Simulation summary

Compound, Case, Theory, Remark, Average length of the stretching bonds [angstrom]
amorphous SiO2 surface carrying 4.1 × 10¹⁴ OH/cm², "band of the Hf-Cl stretch of Cl bonded to Hf (one mode per cell) at the reacting site before the step (O)2HfCl2* + H2O → (O)2HfCl(OH)* + HCl (earlier: HfCl4 binds at O-H and loses Cl as HCl, then the grafted group loses Cl as HCl to another O-H), in-plane cell area of 1.5 nm²", DFT-PBEsol, "one small patch, and a learned potential made the glass", 2.305